First-principles data

ZrFeP [Pnma] by r²SCAN -> spin polarisation of the current, negative for the minority spin 0.0 %, lowest plasma frequency of any direction 1.78 eV, highest plasma frequency of any direction 2.06 eV, resistivity times mean free path 31.9 10⁻¹⁶ Ω m², resistivity times mean free path, along the best axis 29.4 10⁻¹⁶ Ω m², resistivity times mean free path, along the worst axis 37.6 10⁻¹⁶ Ω m²
2H-LiNbS2 by HSE06 -> formation energy -1.5 eV per atom
Rb2Al2Sb2O7 [P-3m1] by a calculation of effective masses (r²SCAN on HSE06's structure, without spin-orbit coupling) -> mean hole mass in r2SCAN 5.29 mₑ, density-of-states mass of the electrons 1.22 mₑ, electron mass in the lightest direction 0.63 mₑ, electron mass in the heaviest direction 1.32 mₑ, electrons' distance to the next band at their edge 1.56 eV, density-of-states mass of the holes 12.03 mₑ
Ba2ZnCl6 [P-62m, #189] by r²SCAN+rVV10 -> volume 28 Å³ per atom
PbLaTe [P4/nmm, #129] by PBE -> formation energy -1.0 eV per atom
Li4Pd2SiAs [P-4m2, #115] by r²SCAN -> density 5.33 g/cm³, energy above competing phases 134 meV/atom, cohesive energy 3.37 eV/atom, states at Fermi level 0.32 per eV per atom
KW2O6 [Fm-3m, #225] by linear response in r²SCAN -> electron-phonon coupling λ in r2SCAN 0.24
BaCuSi2P3 [P21/m, #11] by r²SCAN+rVV10 -> electron effective mass 0.37 electron masses
K3Pd2AuH7 [P4/mmm] by r²SCAN+rVV10, from the Fermi surface -> mean plasma frequency 4.80 eV
AlGeTe [R-3m, #166] by r²SCAN+rVV10 -> volume 28 Å³ per atom
Sb2PoTe2 [R-3m, #166] by r²SCAN+rVV10 -> magnetic moment 0.0 μB per atom
LuPtGe [Pnma, #62] by r²SCAN, for the best-conducting or the mean polarisation -> energy of the lowest plasmon for the best-conducting or the mean polarisation 16.61 eV